LuRb₂CsF₆ in P4₂/n
functional: DFT-r2SCAN
cell volume per atom: 21.2 Å³ per atom

W₂B₂Se₅S in P3m1, carriers: holes
functional: full matrix elements in PBEsol, on HSE06's bands
hole mobility calculated with full matrix elements: 620 cm2/V·s

Cu₂TlS₂ in I4/mmm
functional: r²SCAN+rVV10
minimum principal-axis plasma energy ħω_p,min: 1.95 eV
integrated solar absorptance A_sol of an optically flat surface: 64 %
−ε′/ε″ (633 nm): 0.00
R at 633 nm: 26 %

Ga₁₉Na₆N₁₈ in P3m1
functional: DFT-r2SCAN
median-to-maximum ratio of the plasma frequencies along the three principal axes: 1
⟨ε2^inter⟩ (λ = 800–2500 nm): 11.6
volume-normalized absorption cross-section of a small spherical particle in water, averaged over λ = 700–1350 nm: 28.0 μm² per μm³
volume-normalized absorption cross-section of a small spherical particle in water, averaged over λ = 400–700 nm: 14.2 μm² per μm³

Mg2ScNbO6 in R3
functional: DFT-PBEsol
density: 4.29 g/cm³

Li2WO4·H2O in P21
functional: DFT-r2SCAN
density: 3.79 g/cm³
formation energy ΔEcp relative to the most competing phases: 13 meV/atom
cohesive energy per atom: 5.00 eV per atom

MoZn3 in Pm-3m
functional: DFT-r2SCAN
cell volume per atom: 14.0 Å³ per atom

CuThLiP₂ in Pnma
functional: DFT (LDA)
formation energy: -0.93 eV per atom